Computed values

With BSE on r2SCAN, we obtain for Cs3KNa2Y2(O2)F10 (Immm) a linear dichroism in O K-edge XAS of 17.44 Mb and an energy of the first O K-edge peak below the conduction band minimum (BSE) of 5.6 eV.